Computed values

Task: estimate the r2SCAN result for C2 Ta1 V2 (space group No. 15).
Answer: average nearest-neighbor distance at the 4-coordinate V site 2.053 Å

Q: What does r2SCAN give for NbVTi4Si2C8 (space group Pm)?
A: The average nearest-neighbor distance at the 4-coordinate V site is 1.948 Å.

Q: What does r2SCAN give for C3 La2 V2 (space group No. 12)?
A: The average nearest-neighbor distance at the 4-coordinate V site is 2.000 Å.